PET-MAD-S 1.6 (machine-learned potential) gives Zn7S5SeTe [R3m] a V/N of 21.2 Å^3/atom.
TASK predicts that MnCu3Al2 [Cmmm] (at 8 GPa) has an electronic DOS in a window of about ±0.2 eV centered on the Fermi energy of 0.383 states/eV per atom, a spin polarization near the Fermi level of -35.78 % and a maximum atom-resolved spin moment of 3.693 Bohr magnetons.
r2SCAN gives BaAg2SiS3Se [P1] a calculated direct gap E_g,dir of 1.504 eV.
r2SCAN gives Hf2Co2Pt [P4/mbm] a V/N of 15.5 Å^3/atom.
rVV10 predicts that C6H18Cr2N12 [R-3] (+0.8% uniaxial strain parallel to [1-100]) has a maximum atom-resolved spin moment of 2.664 Bohr magnetons, a ΔE vs. the undeformed cell of 0.042 meV/atom and a uniaxial normal stress (compression negative) of 0.161 GPa.
LDA predicts that Nb2TaSiGe5 [C2] (+2.4% biaxial strain in the (001) plane) has an electronic DOS in a window of about ±0.2 eV centered on the Fermi energy of 0.388 states/eV per atom.
PBEsol predicts that LaAu2GaO4 [C2/m] (remark: doubtful) has a reciprocal of the direction-averaged inverse hole effective mass of 0.596 m0.
PBEsol predicts that SnSi5 [R32] (remark: doubtful: the gap is so narrow that the bands may be inverted) has an electron effective mass of 0.27 m0.